| Formula | Case | Theory | Remark | ΔBE(C 1s) vs. C bonded to 3 H and Al in AlMe2Cl(g) (adsorbate-free surface work function added) [eV] | Initial-state part of the C 1s shift (relative to C bonded to 3 H and Al in gaseous AlMe2Cl, after adding the adsorbate-free surface's work function) [eV] | Final-state (screening) part of the C 1s shift (relative to C bonded to 3 H and Al in gaseous AlMe2Cl, after adding the adsorbate-free surface's work function) [eV] |
|---|---|---|---|---|---|---|
| pristine tungsten (110) substrate | C atom (bonded to 3 H and Al) of intact adsorbed AlMe2Cl, adsorbed at a surface density of 0.88 × 10¹⁴ per cm² | r2SCAN ΔSCF on r2SCAN+rVV10 geometries | not checked against measurements; at best metastable, as a reacted form is lower | -1.89 | 0.19 | -2.08 |